First-principles data

RPBE predicts that C diffusion along the Σ5 (210)[001] symmetric tilt grain boundary in fcc Ir (remark: the same calculation in r2SCAN missed its lab check) has a segregation energy from the energetically most favorable site in bulk iridium (negative if exothermic) of -1.52 eV.
r2SCAN with HSE06 band edges gives Te at the C position in B4C [Cm] (Wyckoff 2a site, 6-fold coordinated by B, mean neighbour distance 1.74 Å) (remark: the host's gap may be too narrow) a (0/2-) transition level above the valence band of 2.84 eV and a (0/2-) transition level below the conduction band of 0.95 eV.
r2SCAN+rVV10 predicts that an adsorbed Mg3 cluster on the basal plane of monolayer 1T-HfS2 (lowest-energy flat-lying configuration) has a minimum Mg-Mg interatomic distance in the cluster of 3.21 Å, a d_min(S_surf) of 2.48 Å, a sum of the Hirshfeld spin moments of the cluster atoms of 0.0 Bohr magnetons and a binding energy of the cluster to the surface, relative to the free cluster in the same frozen geometry (positive if bound) of 3.49 eV.
ωB97M-V//ωB97X-D3(BJ) gives the gas-phase abstraction Ir(acac)3 + OH → Ir(CH3C(O)CHC(CH2)O)(acac)2 + H2O (acac: acetylacetonate) (remark: this method missed its lab check on activation energies) a doublet TS enthalpy relative to isolated reactants (T = 298 K) of -8.4 kJ/mol.
r2SCAN+rVV10 predicts that one HF molecule on free-standing monolayer h-BN with a 13-atom hole (the three rings about one B) whose 9 rim atoms each carry one H (in its physisorption well) has a max. atomic displacement (sheet) of 0.32 Å and a magnetic moment from the integrated net spin density of 0.00 Bohr magnetons.
PBEsol ΔSCF on r2SCAN+rVV10 geometries predicts that a Si atom (in a molecule with no bond to the surface; bonded to N and 3 C) of intact adsorbed SiMe3(NH2) on silanol-terminated SiO2 (α-cristobalite, (101) face) with 4.9 single ≡Si–OH sites per nm² (adsorbed at a surface density of 0.61 × 10¹⁴ per cm²) (remark: not checked against measurements) has a core-level Si 2p3/2 binding-energy shift (relative to Si bonded to N and 3 C in gaseous SiMe3(NH2)) of 0.06 eV.
LDA on r2SCAN+rVV10 geometries gives an unsupported 6-cation-layer ZrO2 (001) slab cleaved from the tetragonal P42/nmc phase (indices for (a, b, c) = (3.6, 3.6, 5.2) Å, 1 NH3(ads) per 26 Å² on each side) (remark: not checked against measurements; the film left that phase as it relaxed, and what it became depends on the search; the bare film is only metastable) a binding energy per adsorbed NH3 relative to the pristine film (negative for favorable binding) of -1.740 eV.
r2SCAN+rVV10 predicts that a neutral Sn atom on Ge's site in clean Ge(001)-2×1, strained by −3.0% in its plane (1.20 nm² cell) (remark: includes a rearrangement of the surface) has a mean Sn–host bond length in the third atomic layer (under a dimer row) of 2.79 Å and a mean Sn–host bond length at a layer-4 site under a dimer row of 2.57 Å.
DFT (r2SCAN) predicts that an O atom (bonded to 2 Ga and 2 Zn; 3.28 Å from the defect) at an O vacancy holding one H (charge +1; as H on metal; the missing O was bonded to 2 Ga and 1 Zn; nearest metals Ga at 1.8 Å, Ga at 1.9 Å, Zn at 2.6 Å, Zn at 2.9 Å and Ga at 3.3 Å) in amorphous ternary oxide containing gallium and zinc in a mole ratio of 1 to 1 (remark: such values missed their lab check; a learned potential made the glass) has a ¹⁷O QCC (C_Q) of -2.48 MHz and a ηQ of 0.60.
LAK with a full core hole on r2SCAN geometries gives an O atom (neighbours Ga at 1.88 Å (which has 4 O), Ga at 1.95 Å (5 O), Ga at 1.95 Å (4 O); 3.85 Å from the defect) at an O vacancy (charge 0; the missing O was bonded to 2 Ga and 1 Zn; nearest metals Ga at 1.5 Å, Ga at 1.6 Å, Zn at 2.7 Å, Ga at 3.0 Å and Ga at 3.5 Å) in amorphous multicomponent oxide with In, Ga and Zn cations in a mole ratio of 1:4:1 (spectrum broadened by 1 eV, photon energies calibrated using the experimental ZnO peak) (remark: not checked against measurements; a learned potential made the glass) an O K-edge absorption cross section at the 1st of 2 peaks of 1.42 Mb and an O K-edge absorption cross section at the 2nd of 2 peaks of 1.10 Mb.
HISS gives a gallium dangling bond back-bonded to three N atoms with an O atom added, near the interface of Si3N4 on the polar faces of GaN (0.6 Å into the GaN from its (0001) gallium-face interface with Si3N4 (interface 1)) (remark: one site in one model; the site was built around H, so may be tight; a lower structure may be missing; the passivant also bonds to other atoms; the defect moves or rebonds away from this site; not checked against measurements) an O binding energy at fixed charge state q = +1 (free-atom reference, positive = bound) of 4.32 eV, an O binding energy at fixed charge state q = 0 (free-atom reference, positive = bound) of 5.43 eV, an O binding energy at fixed charge state q = -1 (free-atom reference, positive = bound) of 8.31 eV, a binding energy with respect to free atomic oxygen (positive if favorable) for a Fermi level at the GaN valence band edge of 4.32 eV, an O binding energy Eb (free-atom reference, positive if bound, EF at GaN midgap) of 5.70 eV and an energy cost of removing the bound O as a free atom with EF at the conduction band edge of GaN of 8.31 eV.
PBEsol on r2SCAN geometries predicts that vacancy-assisted Na migration in MoP [P-6m2] (replacing molybdenum, with a molybdenum-site vacancy as its partner) (remark: not checked against measurements; a structure wasn't relaxed in its final electronic state) has a solute–vacancy binding enthalpy at 0 K (positive when the pair is bound) of 0.19 eV.